DFT results

1. amorphous InGaZnO4 of low density (5.53 g/cm³), H atom (of a hydroxyl; nearest O at 0.978 and 1.75 Å; its O has In at 2.12 Å (which has 6 O), In at 2.23 Å (5 O), In at 2.58 Å (5 O)) at interstitial H (charge -1; as a hydroxyl; nearest metals Ga at 2.4 Å, In at 2.6 Å, In at 2.7 Å, Ga at 2.7 Å and Ga at 2.9 Å): LAK on r2SCAN geometries (remark: such values missed their lab check, which had only other elements; a learned potential made the glass; metals trap two of the electrons, and in HSE06 such forms are almost never as stable as charge +1) quadrupole coupling C_Q of ²H 0.244 MHz, field-gradient asymmetry η 0.10